crystal & symmetry & theory & compression modulus [GPa] \\
\hline
Sn2GeSiO8 & Cmm2 & SevenNet-l3i5 (machine-learned potential) & 198 \\